First-principles data

formula; case; method; remark; result
amorphous HfO₂ with 6.7×10¹⁴ OH/cm²; inhibitor layer of butanethiol (bound by BuSH + OH* → C4H9S* + H2O), lateral cell area: 1.19 nm²; HSE06-D3(BJ)//r2SCAN+rVV10; "r2SCAN+rVV10 missed its lab check on layers' densities and losses; one patch of a glass that a learned potential made"; saturation coverage, until sites run out or further molecules gain over 0.6 eV less than the first 3.3 molecules per nm²
amorphous SiO₂ bearing 4.1 fluorine atoms per square nanometer; inhibitor layer of aniline (bound by aniline + F* → C6H6N* + HF), lateral cell area: 1.45 nm²; optB88-vdW//r2SCAN+rVV10; "r2SCAN+rVV10 missed its lab check on layers' densities and losses; one patch of a glass that a learned potential made; the full layer is unfavourable at 200 °C and 100 Pa; the slab has a lower form; this layer may not form"; saturation coverage, until sites run out or further molecules gain over 0.5 eV less than the first 4.1 molecules per nm²
clean Mo(110); inhibitor layer of pentanenitrile (bound by BuCN → C5H8N* + ½ H2), lateral cell area: 1.54 nm²; rev-vdW-DF2//r2SCAN+rVV10; r2SCAN+rVV10 missed its lab check on layers' densities and losses; saturation coverage, until sites run out or further molecules gain over 2.0 eV less than the first 2.6 molecules per nm²
amorphous Al₂O₃ with 7.2×10¹⁴ OH/cm²; inhibitor layer of 1,2,4-triazole (bound by triazole + OH* → C2H2N3* + H2O), lateral cell area: 1.11 nm²; optB88-vdW//r2SCAN+rVV10; "r2SCAN+rVV10 missed its lab check on layers' densities and losses; another form might fill its gaps; one patch of a glass that a learned potential made; sensitive to the site; some protons have moved; the slab has a lower form"; saturation coverage, until sites run out or further molecules gain over 0.6 eV less than the first 2.7 molecules per nm²
a-WO₃ with 4.1 OH/nm² (W native oxide model); inhibitor layer of 3-hexyne (bound by hexyne + H* → C6H11*), lateral cell area: 1.46 nm²; rev-vdW-DF2//r2SCAN+rVV10; "r2SCAN+rVV10 missed its lab check on layers' densities and losses; one patch of a glass that a learned potential made"; saturation coverage, until sites run out or further molecules gain over 0.5 eV less than the first 2.7 molecules per nm²
bare RuO2(110); inhibitor layer of aniline (bound by aniline → C6H6N* + H*), 1.18 nm² cell; r2SCAN+rVV10; "this method missed its lab check on layers' densities and losses; another form of the layer is likelier"; saturation coverage, until sites run out or further molecules gain over 0.6 eV less than the first 1.7 molecules per nm²
TiN(100) (clean surface); inhibitor layer of HCOOH (bound by HCOOH → CHO2* + ½ H2), lateral cell area: 1.78 nm²; rev-vdW-DF2//r2SCAN+rVV10; "r2SCAN+rVV10 missed its lab check on layers' densities and losses; its electronic state is in doubt"; saturation coverage, until sites run out or further molecules gain over 1.5 eV less than the first 5.6 molecules per nm²
amorphous TiO2 with 4.1 OH per nm²; inhibitor layer of aniline (bound by aniline + OH* → C6H6N* + H2O), 1.46 nm² cell; rev-vdW-DF2//r2SCAN+rVV10; "r2SCAN+rVV10 missed its lab check on layers' densities and losses; one patch of a glass that a learned potential made; the full layer is unfavourable at 200 °C and 100 Pa"; saturation coverage, until sites run out or further molecules gain over 0.5 eV less than the first 3.4 molecules per nm²